Computed values

[r2SCAN] (100) half-Heusler TiCoSb surface, spin-unpolarized: specific surface energy = 2.14 J/m^2
[r2SCAN] (121) orthorhombic LaInO3 surface (space group Pnma, #62): specific surface energy = 1.16 J/m^2